Simulation summary

[HSE12] Pd8AuZn2 (C2/m), (001) surface, 5.9 Å film: calculated energy gap = 0.0 eV
[r2SCAN+D3(BJ)-ATM] GaNb (No. 141), (001)-oriented surface, 9.8 Å film (remark: doubtful): WF = 4.1 eV
[DFT (PBEsol)] B5P2AsSb2 (No. 160): enthalpy of formation = 0.1 eV per atom
[BLYP] Sn2CdPbTe4 (No. 10), Ga_Pb, 1 in 4 (remark: doubtful: it includes the strain energy of another functional's geometry): energy of substitution = 0.7 eV
[r2SCAN meta-GGA] BiAlCa2O6 (No. 14), Sn_Bi, 1 in 4: a-axis length = 5.427 angstrom, b = 5.548 angstrom, lattice parameter c = 9.423 angstrom, mean dopant–neighbour distance over the 6 closest atoms = 2.062 angstrom, volume change per atom = -0.727 %
[PBEsol+DMFT] MgIr2Sn2, (10-10) film, about 12 Å thick (on the ordered crystal's own axes), with Co for the outermost Ir: calculated energy gap = 0.0 eV
[HSE06 hybrid DFT] CaLi2Ge (No. 225), neutral Li_i, 64-atom cell: calculated HOMO-LUMO energy gap ΔEHL = 0.000 eV
[HSE06+D3(BJ)] BaP2O4H4 (Ccce), N substituting for O, 1 in 16: calculated maximum bandgap in the neighbourhood of the Fermi energy = 3.127 eV, calculated HOMO-LUMO energy gap ΔEHL = 2.589 eV, total magnetization of the cell = 1 μB, largest on-site spin moment = 0.550 μB
[HSE06 hybrid DFT] Pt3Rh2 (No. 139), (110)-oriented surface, 7.7 Å film (remark: doubtful: it includes the strain energy of another functional's geometry): specific surface energy = 2.2 J m-2
[r2SCAN+SOC] ordered LaGa0.8Al0.2 (No. 123), (101)-oriented surface, 14.6 Å film: density of electronic states g(E) within roughly 0.2 eV on either side of the Fermi level = 0.620 states/eV per atom
[PET-MAD-S 1.6 (machine-learned potential)] Pd5Au2Cu (I4/mmm): enthalpy of formation = -0.1 eV per atom
[TM] Ti3La4O12 (No. 148), Bi_Ti (site 2 of 2), 1 in 6 (remark: doubtful: it includes the strain energy of another functional's geometry): energy of substitution = 7.8 eV
[r2SCAN meta-GGA] stishovite (SiO2) (No. 136), (100)-oriented surface, 8.4 Å film: specific surface energy = 1.3 J m-2; vs observed: SiO2 (amorphous, fused silica): mean surface energy 0.3 J/m² (approximate, solid-vapour)
[r2SCAN+D3(BJ)] CsVF3 (Pm-3m): largest on-site spin moment = 2.455 μB
[r2SCAN meta-GGA] body-centered tetragonal In, Li_In, 1 in 32: density of electronic states g(E) within roughly 0.4 eV on either side of the Fermi level = 0.409 states/eV per atom
[HISS] Pd2Sr3Ge4 (No. 12), (110)-oriented surface, 7.8 Å film (remark: doubtful: it includes the strain energy of another functional's geometry): specific surface energy = 0.9 J m-2